- CaCrB3O7 (space group Cmme): r²SCAN+U elastic modulus c44 127 GPa, elastic modulus c55 115 GPa, elastic modulus c66 90.6 GPa
- MgPd₄Ag₃ (space group I4/mmm): DFT-r2SCAN elastic modulus c11 168 GPa, elastic modulus c12 93.1 GPa, elastic modulus c13 127 GPa, elastic modulus c33 152 GPa, elastic modulus c44 76.8 GPa, elastic modulus c66 46.3 GPa
- Pd₃Au₃Zn₂ (space group P-62m): DFT-r2SCAN elastic modulus c11 214 GPa, elastic modulus c12 138 GPa, elastic modulus c13 125 GPa, elastic modulus c33 187 GPa, elastic modulus c44 51.9 GPa
- LaAu(CO₃)₂ (space group C2/c): DFT-r2SCAN elastic modulus c44 6.0 GPa, elastic modulus c55 19.0 GPa, elastic modulus c66 63.3 GPa, elastic modulus c15 -3.3 GPa, elastic modulus c25 -5.4 GPa, elastic modulus c35 45.7 GPa
- Zr3Cu2Ga4 (space group C2/m): DFT-r2SCAN elastic modulus c46 3.2 GPa
- Rb₅Hg₃F₁₂ (space group P-62m): DFT-r2SCAN elastic modulus c11 45.5 GPa, elastic modulus c12 25.8 GPa, elastic modulus c13 23.7 GPa, elastic modulus c33 59.4 GPa, elastic modulus c44 11.9 GPa
- Mg₄IrPdGe₂ (space group P-6m2): DFT-r2SCAN elastic modulus c11 217 GPa, elastic modulus c12 105 GPa, elastic modulus c13 33.1 GPa, elastic modulus c33 148 GPa, elastic modulus c44 54.1 GPa
- YAu₃Al (space group P2₁/m): DFT-r2SCAN elastic modulus c44 39.6 GPa, elastic modulus c55 19.5 GPa, elastic modulus c66 53.6 GPa, elastic modulus c15 -8.8 GPa, elastic modulus c25 8.0 GPa, elastic modulus c35 16.7 GPa